We ran LDA on orthorhombic BaCu3O4 in Cmmm, orthorhombic (remark: doubtful: it includes the strain energy of another functional's geometry) and found that its formation energy per atom is -1.37 eV atom⁻¹. We ran r2SCAN on rhombohedral Sr2CuO2Cl in R-3m, rhombohedral and found that its formation energy per atom is -2.40 eV atom⁻¹. When IrSi2 in I4/mcm is calculated with RPA@PBEsol (remark: doubtful: it includes the strain energy of another functional's geometry), the formation energy per atom is -0.34 eV atom⁻¹. We ran r2SCAN on tetragonal Hf4PtAg in P4/mmm, tetragonal and found that its formation energy per atom is -0.45 eV atom⁻¹. We ran LDA on Ni3PtAu4 in R-3m (remark: doubtful: it includes the strain energy of another functional's geometry) and found that its formation energy per atom is 0.21 eV atom⁻¹. When LiAl2 in Fm-3m is calculated with r2SCAN, the formation energy per atom is 0.23 eV atom⁻¹. When Mg3ZnSTe3 in Pmm2 is calculated with PBEsol, the formation energy per atom is -0.84 eV atom⁻¹. We ran PBEsol on KLiNb2O6 in R3m and found that its formation energy per atom is -2.56 eV atom⁻¹.